First-principles data

rev-vdW-DF2 gives CHC adsorbed on the nitrogen-terminated (10-11) face of epsilon-phase TaN a shortest bond from adsorbate C to surface Ta of 2.10 Å, a C-C bond length within the adsorbate of 1.39 Å and a C-H bond length within the adsorbate of 1.11 Å.